Computed values

BEEF-vdW predicts that IrPtCu3Al5 [P4mm] has a density of states within about 0.2 eV of the Fermi energy of 0.368 states/eV per atom.

HSE06 predicts that Ni3InSnS2 [R-3m] (-0.75% biaxial strain in the (0001) plane) has a density of states within about 0.2 eV of the Fermi energy of 0.296 states/eV per atom, a strain-induced change in total energy of 0.893 meV per atom and a direction-averaged in-plane stress σip (positive for tension) of -1.176 GPa.

r2SCAN gives lithium peroxide (LiO) [Cmce] an electron effective mass m* of 1.57 m0.

LDA predicts that the molybdenum titanium selenide Mo₂TiSe₆ [C2/m] has a density of states within about 0.2 eV of the Fermi energy of 0.294 states/eV per atom.

r2SCAN predicts that TiPdGeSi [Pmn21] (on the lattice of TiNiGeSi) has a theoretical energy gap of 0.00 eV.

r2SCAN gives Au₅Al₃ intermetallic [Cmmm] a mass density of 13.47 g cm⁻³, a ⟨dNN⟩ of 2.720 Å, a lattice constant a of 6.987 Å, a unit-cell parameter b of 8.645 Å, a c-axis lattice parameter of 4.350 Å and an avg. 1NN shell distance (Au site) of 2.890 Å.

LDA gives the hafnium copper antimonide HfCu₆Sb [P4/mmm] (remark: doubtful: it includes the strain energy of another functional's geometry) a formation enthalpy of 0.08 eV per atom.

rVV10 gives zinc sulfide (ZnS) [P4₂/mnm] a theoretical minimum direct band gap of 2.004 eV. As measured, ZnS (β, F-43m) has a band gap of 3.54 eV (300 K).

rVV10 predicts that C₆H₁₆ClIN₂Zn [C2/c] (at 2 GPa) has a minimum optical phonon frequency ω_min at the Γ point (imaginary modes negative) of 27.23 cm^-1.

r2SCAN predicts that the hafnium niobium oxide Hf₃NbO₈ [Cmmm] (+4.5% uniaxial deformation along [010]) has a lattice constant a of 7.110 Å, a unit-cell parameter b of 10.52 Å, a c-axis lattice parameter of 3.519 Å, a mass density of 9.546 g cm⁻³, a ⟨dNN⟩ of 2.198 Å and a minimum first-shell coordination distance d_min of Nb of 2.195 Å.

r2SCAN predicts that the zinc cadmium telluride Zn₂CdTe₃ [Cmc2₁] has an electron effective mass m* of 0.11 m0.

vdW-DF3-opt2 gives the cesium lithium mercury fluoride CsLiHgF₆ [P-31m] (remark: doubtful: it includes the strain energy of another functional's geometry) a formation enthalpy of -1.79 eV per atom.

PBEsol+DMFT predicts that MnZn intermetallic [P4/mmm] has a maximum PM-phase persistent d-shell moment of 3.247 μ_B and a largest instantaneous d-electron local moment of 3.433 μ_B.

PBEsol gives IrAgCu2Ga4 [P3m1] (on the lattice of IrAgCu2Al4) a density of states within about 0.2 eV of the Fermi energy of 0.225 states/eV per atom.

r2SCAN gives Ag2ClI [P3m1] (+0.5% uniaxial strain along [11-20]) an average volume per atom of 31.0 Å3/atom.

PBEsol gives the titanium zirconium cobalt silicide TiZrCoSi₂ [C2/m] a formation enthalpy of -0.92 eV per atom.

r2SCAN predicts that the platinum nickel germanide Pt₂NiGe [Fmmm] (remark: doubtful: the average over energy may be far from the value at the Fermi level itself, and can even change the other way) has a density of states within about 0.4 eV of the Fermi energy of 0.504 states/eV per atom.

r²SCAN+D3(BJ) predicts that W2VSe6 [Cm] has a formation enthalpy of -0.66 eV per atom.

DD-RSH-CAM predicts that 21H-SiC [P3m1] (-3% biaxial strain in the (0001) plane) has a theoretical energy gap of 2.61 eV. As measured, unstrained SiC (3C) has a band gap of 2.3 eV (indirect; same value listed for 0 K and room temperature).

PET-OMAD-S (machine-learned potential) predicts that Ag6SbPS6 [R3] has a formation enthalpy of -0.11 eV per atom.

PBEsol predicts that Heusler MnCo₂Si (biaxial ε∥ = -1.2%, (001) plane) has a density of states within about 0.2 eV of the Fermi energy of 0.298 states/eV per atom, an average vF of 5.221 10⁵ m/s, a spin polarisation near the Fermi level of 95.67 %, a maximum site-projected spin moment of 2.824 μ_B, a strain-induced change in total energy of 3.277 meV per atom and a direction-averaged in-plane stress σip (positive for tension) of -3.991 GPa. Measurements on unstrained MnCo2Si (L21, Fm-3m) find an ordered moment of 3.6 μB (for Mn).

PET-OMat-S (machine-learned potential) gives the rubidium vanadium sulfide RbVS₂ [R-3m] a minimum optical phonon frequency ω_min at the Γ point (imaginary modes negative) of 81.16 cm^-1.

HSE06 gives BeAs2 [C2/c] a theoretical minimum direct band gap of 1.078 eV and an orientationally averaged effective hole mass (harmonic average) of 0.217 m0.

SG4 gives the lead zinc sulfide Pb₃Zn₄S₇ [Cm] (remark: doubtful: it includes the strain energy of another functional's geometry) a formation enthalpy of -0.48 eV per atom.

PET-OMat-S (machine-learned potential) predicts that Ga₆NP₅ [P3m1] has an average volume per atom of 19.3 Å3/atom.

PET-OMat-S (machine-learned potential) predicts that Pb₂MgSbP [Cmc2₁] has a formation enthalpy of -0.11 eV per atom.

r2SCAN predicts that CoIr₃ intermetallic [Pm-3m] (under biaxial strain of +2.4% in the (001) plane, other dimensions fixed) has a density of states within about 0.2 eV of the Fermi energy of 1.500 states/eV per atom, an average vF of 3.830 10⁵ m/s, a strain-induced change in total energy of 35.73 meV per atom and a direction-averaged in-plane stress σip (positive for tension) of 16.78 GPa.

PBEsol gives La₂STeH₂ [P-3m1] (+3% uniaxial deformation along [1-100]) an average volume per atom of 19.8 Å3/atom.

r2SCAN gives SnMnO4 [P21/c] a net magnetic moment μ of 0.00 μB per atom.

LDA+U+SOC gives CaLa2Zn6 [P6/mmm] a density of states within about 0.2 eV of the Fermi energy of 0.742 states/eV per atom.

PBEsol predicts that the hafnium titanium palladium phosphide Hf₂TiPd₄P₄ [Pm] (-2.25% [001] uniaxial strain, lateral dimensions fixed) has a strain-induced change in total energy of 8.383 meV per atom and a σ_uniaxial (tensile > 0) of -7.703 GPa.

SevenNet-l3i5 (machine-learned potential) predicts that MoO2 [Pa-3] (+2.4% shear strain between [001] and [110]) has a strain-induced change in total energy of 1.640 meV per atom and a shearing stress (τ) of 1.907 GPa.